Calculated properties

Compound, System, Functional, Remark, "Binding energy of occupied level 23 (counted from the highest, with levels of like energy grouped) [eV]"
gaseous SiMe3(dmp), name: (3-dimethylaminopropyl)trimethylsilane, G0W0@ωB97X-D3(BJ)//ωB97X-D3(BJ), not checked against measurements, 28.4